DFT results

amorphous indium-gallium oxide (3:1 In:Ga), O atom (bonded to 4 In; 3.27 Å from the defect) at interstitial H (charge +1; as a hydroxyl; nearest metals Ga at 2.3 Å, In at 2.6 Å, In at 2.8 Å, In at 3.0 Å and In at 3.0 Å) / r²SCAN (remark: not checked against measurements; a learned potential made the glass; without the cell's charged background, about 0.2 eV higher per unit of positive charge; with the core hole its sign may differ) / initial-state O 1s binding-energy shift (relative to its element's mean in the defect-free film) 0.15 eV / initial-state O 1s binding-energy shift (relative to the same atom without the defect) -0.01 eV
amorphous indium-gallium oxide (1:5 In:Ga), O atom (bonded to 2 In and 2 Ga; 2.78 Å from the defect) at an O vacancy (charge +2; the missing O was bonded to 1 In and 2 Ga; nearest metals Ga at 2.0 Å, In at 2.4 Å, Ga at 2.5 Å, Ga at 3.4 Å and Ga at 3.7 Å) / r²SCAN (remark: not checked against measurements; a learned potential made the glass; the structure isn't a minimum in HSE06; includes a lasting rearrangement of the glass; without the cell's charged background, about 0.2 eV higher per unit of positive charge; with the core hole its sign may differ) / initial-state O 1s binding-energy shift (relative to its element's mean in the defect-free film) 0.61 eV / initial-state O 1s binding-energy shift (relative to the same atom without the defect) 0.27 eV
amorphous In-Zn oxide (In:Zn = 1:5), O atom (bonded to 2 In and 2 Zn; 3.28 Å from the defect) at interstitial H (charge -1; as H on metal; nearest metals Zn at 1.6 Å, Zn at 1.7 Å, Zn at 2.7 Å, Zn at 2.8 Å and In at 2.8 Å) / r²SCAN (remark: not checked against measurements; a learned potential made the glass; usually not the lowest form at this charge; without the cell's charged background, about 0.2 eV higher per unit of positive charge; with the core hole its sign may differ) / initial-state O 1s binding-energy shift (relative to its element's mean in the defect-free film) 0.16 eV / initial-state O 1s binding-energy shift (relative to the same atom without the defect) -0.03 eV
underdense amorphous InGaZnO4 of density 4.75 g/cm³, O atom (neighbours Zn at 1.87 Å (which has 4 O), In at 2.04 Å (5 O), In at 2.10 Å (4 O); 2.84 Å from the defect) at interstitial H (charge -1; as H on metal; nearest metals In at 1.7 Å, Ga at 2.8 Å, Ga at 3.5 Å and Zn at 3.7 Å) / r²SCAN (remark: not checked against measurements; a learned potential made the glass; usually not the lowest form at this charge; without the cell's charged background, about 0.2 eV higher per unit of positive charge; with the core hole its sign may differ) / initial-state O 1s binding-energy shift (relative to its element's mean in the defect-free film) -0.92 eV / initial-state O 1s binding-energy shift (relative to the same atom without the defect) -1.15 eV
amorphous indium-gallium oxide (2:1 In:Ga), O atom (bonded to 3 In; 3.02 Å from the defect) at interstitial H (charge -1; as H on metal; nearest metals In at 1.9 Å, Ga at 2.4 Å, In at 2.6 Å, Ga at 2.9 Å and In at 3.0 Å) / r²SCAN (remark: not checked against measurements; a learned potential made the glass; usually not the lowest form at this charge; without the cell's charged background, about 0.2 eV higher per unit of positive charge; with the core hole its sign may differ) / initial-state O 1s binding-energy shift (relative to its element's mean in the defect-free film) -0.59 eV / initial-state O 1s binding-energy shift (relative to the same atom without the defect) -0.18 eV
amorphous In-Ga-Zn oxide (In:Ga:Zn = 1:3:2), O atom (bonded to 2 Ga and 1 Zn; 2.59 Å from the defect) at an O vacancy (charge +2; the missing O was bonded to 3 Ga; nearest metals Ga at 1.7 Å, Ga at 1.9 Å, Zn at 3.1 Å, Zn at 3.3 Å and Ga at 3.4 Å) / r²SCAN (remark: not checked against measurements; a learned potential made the glass; includes a lasting rearrangement of the glass; without the cell's charged background, about 0.2 eV higher per unit of positive charge; with the core hole its sign may differ) / initial-state O 1s binding-energy shift (relative to its element's mean in the defect-free film) 0.15 eV / initial-state O 1s binding-energy shift (relative to the same atom without the defect) 0.10 eV
amorphous indium-gallium oxide (1:1 In:Ga), O atom (neighbours Ga at 1.84 Å (which has 4 O), Ga at 1.92 Å (4 O), In at 2.09 Å (5 O); 2.4 Å from the defect) at an O vacancy (charge +2; the missing O was bonded to 2 In and 1 Ga; nearest metals In at 2.2 Å, In at 2.2 Å, Ga at 2.3 Å, Ga at 3.5 Å and Ga at 3.5 Å) / r²SCAN (remark: not checked against measurements; a learned potential made the glass; without the cell's charged background, about 0.2 eV higher per unit of positive charge; with the core hole its sign may differ) / initial-state O 1s binding-energy shift (relative to its element's mean in the defect-free film) 0.98 eV / initial-state O 1s binding-energy shift (relative to the same atom without the defect) 1.07 eV
amorphous gallium-zinc oxide (1:1 Ga:Zn), O atom (bonded to 2 Ga and 1 Zn; 2.99 Å from the defect) at an O vacancy holding one H (charge -1; as H on metal; the missing O was bonded to 1 Ga and 3 Zn; nearest metals Ga at 1.5 Å, Zn at 1.7 Å, Zn at 1.8 Å, Zn at 2.0 Å and Ga at 3.3 Å) / r²SCAN (remark: not checked against measurements; a learned potential made the glass; metals trap two of the electrons, and in HSE06 such forms are almost never as stable as charge +1; without the cell's charged background, about 0.2 eV higher per unit of positive charge; with the core hole its sign may differ) / initial-state O 1s binding-energy shift (relative to its element's mean in the defect-free film) -0.08 eV / initial-state O 1s binding-energy shift (relative to the same atom without the defect) 0.02 eV
amorphous In-Ga-Zn oxide (In:Ga:Zn = 3:1:1), O atom (bonded to 3 In and 1 Ga; 3.32 Å from the defect) at an O vacancy (charge +2; the missing O was bonded to 3 In; nearest metals In at 2.6 Å, In at 2.6 Å, In at 2.7 Å, In at 3.1 Å and In at 3.5 Å) / r²SCAN (remark: not checked against measurements; a learned potential made the glass; without the cell's charged background, about 0.2 eV higher per unit of positive charge; with the core hole its sign may differ) / initial-state O 1s binding-energy shift (relative to its element's mean in the defect-free film) 0.10 eV / initial-state O 1s binding-energy shift (relative to the same atom without the defect) 0.15 eV
amorphous In-Ga-Zn oxide (In:Ga:Zn = 4:2:3), O atom (bonded to 3 In and 1 Ga; 3.33 Å from the defect) at an O vacancy (charge 0; the missing O was bonded to 2 In and 2 Zn; nearest metals In at 1.7 Å, In at 2.2 Å, Zn at 2.2 Å, Zn at 2.6 Å and In at 3.4 Å) / r²SCAN (remark: not checked against measurements; a learned potential made the glass; with the core hole its sign may differ) / initial-state O 1s binding-energy shift (relative to its element's mean in the defect-free film) 0.14 eV / initial-state O 1s binding-energy shift (relative to the same atom without the defect) -0.23 eV
amorphous indium-gallium oxide (1:2 In:Ga), O atom (bonded to 1 In and 2 Ga; 3.14 Å from the defect) at an O vacancy (charge 0; the missing O was bonded to 4 Ga; nearest metals Ga at 1.8 Å, Ga at 2.1 Å, Ga at 2.3 Å, Ga at 2.3 Å and Ga at 3.2 Å) / r²SCAN (remark: not checked against measurements; a learned potential made the glass; with the core hole its sign may differ) / initial-state O 1s binding-energy shift (relative to its element's mean in the defect-free film) 0.72 eV / initial-state O 1s binding-energy shift (relative to the same atom without the defect) 0.10 eV
amorphous multicomponent oxide with In, Ga and Zn cations in a mole ratio of 2:2:1, O atom (bonded to 1 In and 2 Ga; 3.54 Å from the defect) at interstitial H (charge -1; as a hydroxyl; nearest metals Ga at 2.4 Å, In at 2.4 Å, Zn at 2.5 Å, Zn at 2.7 Å and In at 3.1 Å) / r²SCAN (remark: not checked against measurements; a learned potential made the glass; metals trap two of the electrons, and in HSE06 such forms are almost never as stable as charge +1; includes a lasting rearrangement of the glass; without the cell's charged background, about 0.2 eV higher per unit of positive charge; with the core hole its sign may differ) / initial-state O 1s binding-energy shift (relative to its element's mean in the defect-free film) 0.13 eV / initial-state O 1s binding-energy shift (relative to the same atom without the defect) 0.02 eV
amorphous multicomponent oxide with In, Ga and Zn cations in a mole ratio of 1:2:1, O atom (bonded to 3 Ga; 2.92 Å from the defect) at an O vacancy (charge +2; the missing O was bonded to 3 Ga; nearest metals Ga at 2.0 Å, Ga at 2.1 Å, Ga at 2.2 Å, Zn at 2.7 Å and Zn at 3.1 Å) / r²SCAN (remark: not checked against measurements; a learned potential made the glass; without the cell's charged background, about 0.2 eV higher per unit of positive charge; with the core hole its sign may differ) / initial-state O 1s binding-energy shift (relative to its element's mean in the defect-free film) 0.12 eV / initial-state O 1s binding-energy shift (relative to the same atom without the defect) 0.25 eV
amorphous multicomponent oxide with In, Ga and Zn cations in a mole ratio of 2:1:1, O atom (bonded to 2 Ga and 2 Zn; 2.82 Å from the defect) at interstitial H (charge +1; as a hydroxyl; nearest metals Zn at 2.2 Å, Ga at 2.4 Å, Zn at 2.4 Å, In at 2.6 Å and In at 2.8 Å) / r²SCAN (remark: not checked against measurements; a learned potential made the glass; without the cell's charged background, about 0.2 eV higher per unit of positive charge; with the core hole its sign may differ) / initial-state O 1s binding-energy shift (relative to its element's mean in the defect-free film) 1.00 eV / initial-state O 1s binding-energy shift (relative to the same atom without the defect) 0.04 eV
amorphous multicomponent oxide with In, Ga and Zn cations in a mole ratio of 2:3:1, O atom (bonded to 1 In and 2 Ga; to 1 In, 2 Ga and 1 Zn without the defect; 3.84 Å from the defect) at interstitial H (charge -1; as a hydroxyl; nearest metals Ga at 2.5 Å, In at 2.5 Å, Ga at 2.6 Å, Ga at 3.0 Å and Ga at 3.0 Å) / r²SCAN (remark: not checked against measurements; a learned potential made the glass; it may ionize in a larger cell; metals trap two of the electrons, and in HSE06 such forms are almost never as stable as charge +1; without the cell's charged background, about 0.2 eV higher per unit of positive charge; with the core hole its sign may differ) / initial-state O 1s binding-energy shift (relative to its element's mean in the defect-free film) 0.01 eV / initial-state O 1s binding-energy shift (relative to the same atom without the defect) -0.06 eV
amorphous multicomponent oxide with In, Ga and Zn cations in a mole ratio of 2:1:3, O atom (bonded to 1 In and 3 Zn; 3.35 Å from the defect) at an O vacancy holding one H (charge -1; as H on metal; the missing O was bonded to 1 In, 2 Ga and 1 Zn; nearest metals Ga at 1.3 Å, In at 1.7 Å, Zn at 2.7 Å, Ga at 3.1 Å and Zn at 3.3 Å) / r²SCAN (remark: not checked against measurements; a learned potential made the glass; metals trap two of the electrons, and in HSE06 such forms are almost never as stable as charge +1; without the cell's charged background, about 0.2 eV higher per unit of positive charge; with the core hole its sign may differ) / initial-state O 1s binding-energy shift (relative to its element's mean in the defect-free film) -0.07 eV / initial-state O 1s binding-energy shift (relative to the same atom without the defect) 0.38 eV